crystal	functional	Ru–F interatomic distance for the bond that reacts in the first reactant [Å]	Ru-F Mayer BO (reacting bond, reactant 1)	Hirshfeld charge q_Ru in reactant 1 [e]	r(H-N) for the reacting bond of reactant 2 [Å]	H–N Mayer bond order in the second reactant (reacting bond)
RuF5 + HN(CH3)2 → Ru(N(CH3)2)F4 + HF (protonolysis, gas phase)	ωB97X-D3(BJ)	1.83	0.89	1.02	1.01	0.98